First-principles data

NbSnPtS6 (space group P3m1) | r2SCAN+rVV10 | volume: 20.5 Å³/atom
Pd6SbSc (space group P4/mmm), +1.2% biaxial strain in the (100) plane | DFT-PBEsol | volume: 15.8 Å³/atom
Co3Ge3NiSi (space group R3), -1.6% biaxial strain in the (10-10) plane | DFT-PBEsol | volume: 11.5 Å³/atom
Pt3S4Se6V2 (space group P3m1) | r2SCAN+D3(BJ) | volume: 20.0 Å³/atom